DFT results

PdNi2 [Immm] (-2% biaxial strain in the (010) plane) was studied in GGA-PBEsol, where its lattice constant a equals 2.553 Å, its b-axis lattice constant equals 3.620 Å, its unit-cell parameter c equals 7.621 Å, its mass density equals 10.55 g/cm³, its mean nearest-neighbor separation equals 2.510 Å and its minimum first-shell distance around Pd equals 2.510 Å.

LaYAl2O6 [R32] was studied in GGA-PBE, where its lattice constant a equals 5.362 Å, its unit-cell parameter c equals 13.00 Å, its mass density equals 5.813 g/cm³, its mean nearest-neighbor separation equals 2.003 Å, its minimum first-shell distance around La equals 2.415 Å and its longest La bond length in the first coordination shell equals 2.415 Å.

O₅TaV [#11] (at 20 GPa) was studied in r²SCAN, where its lattice constant a equals 3.785 Å, its b-axis lattice constant equals 3.613 Å, its unit-cell parameter c equals 12.07 Å, its mass density equals 6.277 g/cm³, its mean nearest-neighbor separation equals 1.775 Å and its minimum first-shell distance around V equals 1.597 Å.

F₂HfI₂ [#65] was studied in PBE+D3(BJ), where its lattice constant a equals 4.142 Å, its b-axis lattice constant equals 18.04 Å, its unit-cell parameter c equals 4.138 Å, its mass density equals 5.052 g/cm³, its mean nearest-neighbor separation equals 2.334 Å and its minimum first-shell distance around F equals 2.069 Å.

Within GGA-PBE, IrRu₄ [#164] is found to have a lattice constant a of 2.728 Å, a unit-cell parameter c of 21.59 Å, a mass density of 14.24 g/cm³, a mean nearest-neighbor separation of 2.658 Å, a minimum first-shell distance around Ir of 2.686 Å and a longest Ir bond length in the first coordination shell of 2.759 Å.

Within r²SCAN, Ca₂O₈TeW [#82] is found to have a lattice constant a of 5.263 Å, a unit-cell parameter c of 11.36 Å, a mass density of 5.483 g/cm³, a mean nearest-neighbor separation of 1.920 Å, a minimum first-shell distance around O of 1.802 Å and a longest O bond length in the first coordination shell of 1.829 Å.

β-quartz O₂Si was studied in GGA-PBE, where its lattice constant a equals 5.102 Å, its unit-cell parameter c equals 5.583 Å, its mass density equals 2.378 g/cm³ and its mean nearest-neighbor separation equals 1.621 Å. In experiments on it, a = 5.01, c = 5.47 Å (β-quartz, high-temperature phase) and the density is 2.53 g/cm³ (β-quartz).

Within r²SCAN, CrSi2 [P6422] is found to have a lattice constant a of 4.366 Å, a unit-cell parameter c of 6.316 Å, a mass density of 5.167 g/cm³, a mean nearest-neighbor separation of 2.453 Å, a minimum first-shell distance around Si of 2.452 Å and a longest Si bond length in the first coordination shell of 2.525 Å. Experiment gives it a = 4.428, c = 6.369 Å (hexagonal C40) and a density of 4.988 g/cm³ (C40, X-ray).